Task: estimate the harmonic transition-state theory on rev-vdW-DF2 result for the reaction Ir(MeCp)(cod)* + O* → Ir(MeCp)* + cyclo[CH(O)CH2CH2CHCHCH2CH2CH]* on Ir(111) precovered with 7.4 O per nm² (1.61 nm² cell, cod: 1,5-cyclooctadiene) (remark: this method missed its lab check on clean surfaces' barriers; includes a transfer of charge that depends on the cell, and is probably overstated; DFT didn't follow the whole path; may be too fast, as any rise to the separated fragments isn't counted).
Answer: log10 of the forward rate constant in s⁻¹ at 200 °C, per site at unit coverages -12.5, log10 of the forward rate constant in s⁻¹ at 300 °C, per site at unit coverages -7.9 and log10 of the forward rate constant in s⁻¹ at 400 °C, per site at unit coverages -4.6

Task: estimate the harmonic transition-state theory on rev-vdW-DF2 result for H loss from adsorbed H<sub>2</sub>O to give OH* and H* on Ru(0001) after preadsorption of 1.9 C5H5 per nm² (supercell area of 1.59 nm²) (remark: this method missed its lab check on clean surfaces' barriers).
Answer: log10(k<sub>1</sub>/s⁻¹), forward step, T = 200 °C 7.6, log10(k<sub>1</sub>/s⁻¹), forward step, T = 300 °C 8.5, log10(k<sub>1</sub>/s⁻¹), forward step, T = 400 °C 9.1 and 300 °C reverse rate constant per site at unit coverages, log10(k/s⁻¹) 3.5